Simulation summary

With PET-OMat-S (machine-learned potential), we obtain for RuCoNi3Al5 (Amm2) (-1.5% uniaxial strain along [010]) a strain energy per atom of 1.794 meV per atom and a longitudinal stress in uniaxial tension (+) or compression (−) of -3.099 GPa. Calculations on beta-carborundum (+0.5% biaxial strain in the (001) plane) with PET-OMat-S (machine-learned potential) yield a strain energy per atom of 0.679 meV per atom and a mean in-plane stress σ_∥ (positive = tensile) of 2.073 GPa. Calculations on TiVO4 (I-4m2) (+4.5% shear strain between [110] and [001]) with PET-OMat-S (machine-learned potential) yield a strain energy per atom of 3.130 meV per atom and a shear stress component of 1.862 GPa. Calculations on Ga1 In1 Te2 (I222) (+1.2% biaxial strain in the (001) plane) with PET-MAD-S 1.6 (machine-learned potential) yield a strain energy per atom of 1.253 meV per atom and a mean in-plane stress σ_∥ (positive = tensile) of 0.535 GPa. Calculations on Ge4 S1 Te3 (Pm) (+4.5% biaxial strain in the (010) plane, other dimensions held) with DFT (LDA) (remark: doubtful) yield a strain energy per atom of 24.99 meV per atom. With DFT-PBEsol, we obtain for Al1 Ga1 In1 Sb3 (Imm2) (+2% biaxial strain in the (100) plane, other dimensions held) a strain energy per atom of 8.408 meV per atom and a mean in-plane stress σ_∥ (positive = tensile) of 2.064 GPa. With DFT-PBEsol, we obtain for quartz (silicon(IV) oxide) (P3_121) (+2% uniaxial strain along [0001]) a strain energy per atom of 1.149 meV per atom and a longitudinal stress in uniaxial tension (+) or compression (−) of 1.756 GPa. Calculations on Ba2TiTaO6 (P4/mmm) (-1% biaxial strain in the (001) plane) with SevenNet-l3i5 (machine-learned potential) yield a strain energy per atom of 2.945 meV per atom and a mean in-plane stress σ_∥ (positive = tensile) of -3.502 GPa. Calculations on an isolated sheet of Mo2 S4 Se1 Te1 W1 (-3% biaxial strain in its plane) with PET-OMAD-S (machine-learned potential) yield a strain energy per atom of 26.20 meV per atom and an average in-plane stress (tensile positive) of -4.996 N/m. Calculations on MgSO4 (Cmcm) (+5.4% shear strain between [010] and [100]) with CHGNet 0.3.0 (machine-learned potential) yield a strain energy per atom of 3.535 meV per atom and a shear stress component of 1.769 GPa. With DFT-PBEsol, we obtain for Ge1 Ni3 Pt3 Si5 (Pm) (+2.4% shear strain between [010] and [001]) a strain energy per atom of 2.378 meV per atom and a shear stress component of 2.451 GPa. Calculations on Ba2 O6 Pb1 Zr1 (P4/mmm) (+2.4% biaxial strain in the (001) plane, other dimensions held) with DFT-PBEsol yield a strain energy per atom of 17.45 meV per atom and a mean in-plane stress σ_∥ (positive = tensile) of 7.247 GPa. Calculations on Pb11Bi (Pmm2) (+1.6% uniaxial strain along [001], other dimensions held) with optB88-vdW (remark: doubtful: the k-mesh, or the interpolation on it, may be too coarse) yield a strain energy per atom of 1.743 meV per atom and a longitudinal stress in uniaxial tension (+) or compression (−) of 0.940 GPa. With DFT-PBEsol, we obtain for Ge3 Si2 Sn1 (I-4m2) (+1% biaxial strain in the (001) plane) a strain energy per atom of 1.666 meV per atom and a mean in-plane stress σ_∥ (positive = tensile) of 1.199 GPa. With rigid-ion Morse (force field), we obtain for Ge1 O6 Sn1 Zn2 (R3) (+3% biaxial strain in the (10-10) plane) a strain energy per atom of 21.51 meV per atom and a mean in-plane stress σ_∥ (positive = tensile) of 10.77 GPa. With DFT-PBE, we obtain for Nb2 O10 Ta1 V1 (P1) (-1.5% biaxial strain in the (010) plane) a strain energy per atom of 4.289 meV per atom and a mean in-plane stress σ_∥ (positive = tensile) of -3.149 GPa. Calculations on θ-TaN (P-6m2) (+0.8% uniaxial strain along [1-100]) with MACE-MPA-0 (machine-learned potential) yield a strain energy per atom of 1.133 meV per atom and a longitudinal stress in uniaxial tension (+) or compression (−) of 4.212 GPa. With PET-OMat-S (machine-learned potential), we obtain for TaNbCo4 (R-3m) (-3% uniaxial strain along [1-100]) a strain energy per atom of 11.54 meV per atom and a longitudinal stress in uniaxial tension (+) or compression (−) of -9.866 GPa. With DFT-PBEsol, we obtain for w-boron nitride (+2% uniaxial strain along [11-20]) a strain energy per atom of 6.380 meV per atom and a longitudinal stress in uniaxial tension (+) or compression (−) of 17.48 GPa. With DFT-PBEsol, we obtain for Sc6InN7 (R-3m) (+3% biaxial strain in the (0001) plane) (remark: doubtful) a strain energy per atom of 28.28 meV per atom. Calculations on LaYCu2Sb4 (P4mm) (+2.4% biaxial strain in the (110) plane) with DFT-PBEsol (remark: doubtful) yield a strain energy per atom of 12.27 meV per atom. With rigid-ion Morse (force field), we obtain for Ge1 O4 Si1 (Cmmm) (+2% biaxial strain in the (100) plane) a strain energy per atom of 11.88 meV per atom and a mean in-plane stress σ_∥ (positive = tensile) of 10.40 GPa. Calculations on Ga3 N2 P1 (P3m1) (-3% biaxial strain in the (0001) plane, other dimensions held) with PET-OMAD-S (machine-learned potential) yield a strain energy per atom of 24.09 meV per atom and a mean in-plane stress σ_∥ (positive = tensile) of -9.808 GPa. With PET-OMat-S (machine-learned potential), we obtain for orthorhombic barium titanium oxide (+3% uniaxial strain along [010], other dimensions held) a strain energy per atom of 6.913 meV per atom and a longitudinal stress in uniaxial tension (+) or compression (−) of 5.167 GPa.